First-principles data

PBE run on hexagonal pentaniobium trisilicide (P63/mcm), neutral H interstitial, 32-site supercell, μ_Si at the Si-rich limit finished: formation enthalpy = -0.7 eV
PET-OMat-S (machine-learned potential) run on MoVSeTe3 (P3m1), neutral V vacancy, 24-atom cell, from the pure elements (remark: doubtful: it includes the strain energy of another functional's geometry) finished: formation enthalpy = 1.9 eV
SevenNet-l3i5 (machine-learned potential) run on orthorhombic Ga3AlAs2Sb2 (Pmm2), neutral Ga vacancy (site 2 of 3), pure-element reservoirs, 32-atom supercell finished: formation enthalpy = 1.4 eV
PBEsol run on monoclinic Pt3PdSi4 (Pm), neutral Pd vacancy, pure-element reservoirs, 32-atom supercell finished: formation enthalpy = 1.8 eV